Calculations on the (1 1 3) surface plane of Ge5 Y2 in Pmmn, no. 59 with r2SCAN yield a surface formation energy of 0.93 J m⁻².

Calculations on the (1 0 0) surface plane of B2 N4 Nd3 in Immm, no. 71 with r2SCAN yield a surface formation energy of 1.45 J m⁻².

Calculations on the (101̄1) surface plane of high-temperature Ba₃Y(BO₃)₃ with r2SCAN (remark: perhaps lowered by a distortion) yield a surface formation energy of 1.05 J m⁻².

Calculations on the (1 0 2) surface plane of La1 O1 Sb1 Zn1 in P4/nmm, no. 129 with r2SCAN+rVV10 yield a surface formation energy of 0.71 J m⁻².